{"compound": "tungsten on the gallium site with added fluorine near the interface of a-HfO2 on a-InGaZnO4", "system": "1.4 Å into the amorphous InGaZnO4 from interface 1", "method": "HSE06", "remark": "one site in one model; shallow levels aren't counted; includes a wider rearrangement of the stack", "stable charge state q for any EF in the a-InGaZnO4 gap [e]": 2}